Calculated properties

With PBEsol on HSE06 geometries, we obtain for a complex of calcium on the aluminum site and hafnium on the aluminum site in alpha-aluminum oxide (R-3c) (charge -1, spin 1/2, about C3 symmetry, nucleus: Al with 6 O at 1.81 to 2.01 Å, 2.9 Å from the atom with the most spin, mean of 3 alike) (remark: the isotropic part lacks core polarization) an isotropic ²⁷Al HFCC of 19.6 MHz and an axial part b of the aluminum-27 hyperfine interaction (A∥ = A_iso + 2b) of 0.42 MHz.

Calculations on a complex of calcium on the hafnium site and silicon on the hafnium site in m-hafnia (charge -2, atom: Ca with 7 O at 2.18 to 2.42 Å, part of the defect) with DFT (r2SCAN) yield a ground-state Bader charge of Ca of 1.57 e.

With DFT (r2SCAN), we obtain for Mo_Ti-doped cubic SrTiO3 (Pm-3m) at 3.7% Ti-site occupancy (6.2×10^20 cm^-3) (periodic array of neutral dopants, at the undoped r2SCAN lattice, site symmetry 4/mmm) (remark: not checked against measurements; another form is close in energy, and other methods may prefer it) a mean stress-free linear lattice strain of 0.084 %, a Δa/a per unit doping concentration of 1.35 Å³ and a calculated strain-induced band-gap shift (dopant lattice strain only) of -0.006 eV.

Calculations on the band of the N-C stretch of CH2 bonded to C and N (mixed with the C-C stretch of CH3 bonded to C; the lower in wavenumber of 2 such; one mode per cell) at the reacting site after the step Si-H* + Hf(NEtMe)4 → Si-Hf(NEtMe)3* + HNEtMe on Si0.5Ge0.5(100)-(2×1), with one H on each dimer atom (1.2 nm² cell) with rev-vdW-DF2 (remark: one random arrangement of the alloy; the product may have lower forms) yield a ⟨d⟩ of the stretching bonds of 1.462 angstrom.

Calculations on CH4/hydroxylated m-ZrO2(001), bridging OH density 7.5 nm⁻² (undissociated, 0.93 molecules/nm²) with r2SCAN+rVV10 yield a surface distortion energy of 0.00 eV, an E(adsorbate in adsorbed geometry) − E(relaxed free adsorbate) of 0.00 eV, an interaction term of the adsorption energy, with adsorbate and surface in their deformed geometries of -0.23 eV, a dispersion component of the adsorption energy from the nonlocal correlation functional of -0.13 eV, a change in zero-point vibrational energy on adsorption of 0.03 eV and a top harmonic vibrational wavenumber of the adsorbate of 3147 cm⁻¹.

With DD-r2SCAN, we obtain for a complex of phosphorus on the nitrogen site and an interstitial fluorine atom in wurtzite gallium nitride (M_tot = 1 μ_B at q = +2, M_tot = 0 μ_B at q = +1, metastable state at q = +1) (remark: it has rearranged away from the named sites; one charge is never the lowest (negative U); such values missed their lab check) a PL FWHM (0 K, electron capture, initial charge +2) of 0.34 eV and a PL band width W(0 K) for hole capture by the +1 state of 0.41 eV.

Calculations on the product complex of the gas-phase oxygen transfer Ir(hfac)(CO)2 + N2O → IrO(hfac)(CO)2 + N2 (singlet; hfac: hexafluoroacetylacetonate) with PBE0-D3(BJ)//ωB97X-D3(BJ) (remark: not checked against measurements; spin-contaminated) yield a 298 K enthalpy referenced to the isolated reactants of 119.6 kJ/mol.

With r2SCAN on r2SCAN+rVV10 geometries, we obtain for an O atom (bonded to C, and to Pd of the surface) of intact adsorbed acetic acid on adsorbate-free Pd(111) (coverage 0.95 × 10¹⁴ cm⁻²) a ground-state Bader charge of O of -1.17 e, a Bader charge on O in the core-hole state, including the charge of the hole of -0.72 e and a Bader electron gain ΔN of the adsorbate in response to core ionization (overestimates the transferred charge) of 0.51.

Calculations on the reaction MoCp(CO)2(NO)* → MoCp(CO)2* + NO* on Mo(321) precovered with 1.8 (Cp) per nm² (1.67 nm² of surface per periodic cell) with RPBE//rev-vdW-DF2 (remark: an adsorbed state may be short-lived; the saddle has no imaginary mode on a rigid slab) yield a reaction barrier measured from the adsorbed reactant of 1.02 eV.

Calculations on vacancy-assisted indium migration in niobium disilicide (P6222) (on the Si sublattice, in a pair with one Si vacancy) with PBEsol on r2SCAN geometries (remark: the same calculation in r2SCAN missed its lab check) yield an extrinsic diffusion activation energy (fixed vacancy concentration) of 0.70 eV.

Calculations on a lone Sn ad-atom directly on InAs(110), with no layer in between with r2SCAN+rVV10 (remark: this method missed its lab check on metal adatoms; one such structure, met by chance) yield an E_ads (free-atom reference) after it has entered or rearranged the surface of -2.930 eV.

Calculations on the reaction Al(C2H5)2(Cp)* → Al(C2H5)(Cp)* + C2H5* on Al-terminated Ni2Al3(10-11) with harmonic transition-state theory on r2SCAN+rVV10//rev-vdW-DF2 (remark: the same calculation in rev-vdW-DF2 missed its lab check on barriers; no saddle was found on the path) yield a reactive sticking coefficient at 300 °C (log10) of 0.0.

Calculations on the gas-phase dipolar dissociation e⁻ + LaCl3(CO) → LaCl3⁻ + CO⁺ + e⁻ with r2SCAN-D4//ωB97X-D3(BJ) (remark: not checked against measurements) yield a thermodynamic threshold (T = 0 K) of 12.83 eV.

Calculations on Mo(CO)6 on α-cristobalite SiO2 (101) with 4.9 F per square nanometre (undissociated, 0.61 molecules/nm²) with CCSD(T)-corrected RPA+rSE//r2SCAN+rVV10 (remark: not checked against measurements; the cluster correction is less sure than usual) yield an Ead (negative values indicate attraction to the surface) of -0.45 eV.

With a collision-limit estimate on ωB97M(2)//PBE0-D3(BJ), we obtain for the gas-phase reaction Zr(OH)(OMe)3 → Zr(OH)(OMe)2 + OMe (remark: not checked against measurements) a log₁₀ of the upper-bound high-pressure-limit rate coefficient in s⁻¹ at 200 °C of -33.3, a log₁₀ of the upper-bound high-pressure-limit rate coefficient in s⁻¹ at 300 °C of -24.1 and a log₁₀ of the upper-bound high-pressure-limit rate coefficient in s⁻¹ at 400 °C of -17.7.

With DFT (r2SCAN), we obtain for an O atom (bonded to 2 In, 1 Ga and 1 Zn; 2.06 Å from the defect) at an O vacancy with one H 4.2 Å away (charge -1; as H on metal; the missing O was bonded to 2 In, 1 Ga and 1 Zn; the metals nearest to the vacant site are In at 1.6 Å, In at 2.0 Å, Zn at 2.2 Å, Ga at 3.3 Å and Ga at 3.4 Å) in amorphous InGaZnO4 (remark: such values missed their lab check; a learned potential made the glass; metals trap two of the electrons, and in HSE06 such forms are almost never as stable as charge +1) a nuclear quadrupole coupling constant C_Q of ¹⁷O of 1.85 MHz and a quadrupole asymmetry parameter η of 0.40.

With LC-ωPBE-D3(BJ)/SMD//B3LYP-D4, we obtain for hydrolysis of the In–As bond in the InAs cluster model In(OH)2(H2O)-AsH2 by H2O in aqueous solution (hydrolyzed in pure water, 2 more waters included explicitly) (remark: this method missed its lab check; the change with temperature is unreliable; the metal has fewer neighbors than in many solids, so may react far more easily than its film; the metal may hold too few waters; ωB97M-V's barriers on metals are below measured ones) a log10 of the pseudo-first-order Eyring rate constant per bond in s⁻¹ at 80 °C in pure water of -1.4 and a log10 of the pseudo-first-order Eyring rate constant per bond in s⁻¹ at 160 °C in pure water of -0.6.

Calculations on the band of the less bonded N-H stretch of hydrogen-bonded NH2 bonded to Hf and Si (one mode per cell) at the reacting site after the step N-H* + HfI4 → N-HfI3* + HI on β-Si3N4(0001) with 6.0 NH2/nm² and 6.0 NH/nm² (cell covering 1.5 square nanometres) with rev-vdW-DF2 (remark: such values missed their lab check in r2SCAN+rVV10; the product may have lower forms) yield a harmonic vibrational frequency of 3298 cm⁻¹.

Calculations on Al3Hf (I4/mmm) (0.2 at% Hf above stoichiometry, D0_22 (tI8) polymorph) with r2SCAN + dilute-defect thermodynamics (remark: this method missed its lab check on diffusion in compounds) yield an effective activation energy for Al-vacancy-mediated diffusion in the basal plane at 300 °C (formation + migration) of 3.17 eV, an effective activation energy for Hf-vacancy-mediated diffusion in the basal plane at 300 °C (formation + migration) of 5.86 eV, an effective activation energy for diffusion in the basal plane via the Al antisite-vacancy pair at 300 °C (formation + migration) of 8.99 eV, an effective activation energy for diffusion in the basal plane via the Hf antisite-vacancy pair at 300 °C (formation + migration) of 3.11 eV, an effective activation energy for divacancy-mediated diffusion in the basal plane at 300 °C (formation + migration) of 5.91 eV and an effective activation energy of diffusion perpendicular to the c axis at 300 °C, Al interstitial mechanism, formation and migration included of 2.39 eV.

Calculations on Pd on Zn's site in wurtzite ZnO (P63mc) (charge +1, 3 unpaired electrons, no free-carrier scattering, 1e20 defects/cm³, averaged over directions) with HSE06 (partly with r2SCAN force constants) + T-matrix and Boltzmann transport (remark: the same calculation in r2SCAN missed its lab check on dopants that give free carriers; the defect's scattering is probably a little low; leaves out scattering by the defect's spin or reorientation) yield a lattice thermal conductivity κL at 200 K of 60.4 W m-1 K-1, a lattice thermal conductivity κL at 400 K of 28.9 W m-1 K-1 and a lattice thermal conductivity κL at 600 K of 18.6 W m-1 K-1.

With DFT (r2SCAN), we obtain for an O atom (bonded to 3 In; 3.98 Å from the defect) at interstitial H (charge +1; as a hydroxyl; nearest metals Ga at 2.4 Å, In at 2.6 Å, In at 2.6 Å, In at 2.7 Å and In at 2.9 Å) in amorphous indium-gallium oxide (1:1 In:Ga) (remark: such values missed their lab check; a learned potential made the glass) a nuclear quadrupole coupling constant C_Q of ¹⁷O of 5.94 MHz and a quadrupole asymmetry parameter η of 0.50.

With hybrid DFT (HSE06), we obtain for Ca on Ga's site next to Mg on Ga's site in beta-Ga2O3 (C2/m) (in its lowest form at each charge) (remark: not checked against measurements) a defect relaxation volume for q = 0 of 16.5 Å³, a strain derivative of the formation energy in charge state 0 under tensile biaxial strain in the (001) plane of -413 meV/% and a ∂E_form/∂ε for [100] uniaxial loading with free lateral relaxation, tensile strain positive, charge 0 of -147 meV/%.

With rev-vdW-DF2, we obtain for an ordered monolayer of the carboxylic acid C13H10O2 (R-COOH → RCOO* + ½ H2, R = biphenyl-4-yl) on bare Ni(111) substrate (molecules packed at 3.85 per nm², 2 to a cell) (remark: this kind of calculation missed its lab check) a coating thickness t (highest atom of the surface before coating to highest atom of the monolayer, H ignored) of 10.1 angstrom.

With r2SCAN+rVV10, we obtain for a C atom (in C2H5Zn; bonded to 2 H, C and Zn) of the adsorbed product of the step ZnEt2 → ZnEt* + Et* on adsorbate-free Cu(110) (coverage 0.93 × 10¹⁴ cm⁻²) (remark: the product may have lower forms) a d_C-H of 1.09 angstrom, a r(C-C) of 1.53 angstrom, a d_C-Zn of 1.97 angstrom and a z coordinate relative to the highest non-hydrogen atom of the slab without adsorbate of 3.3 angstrom.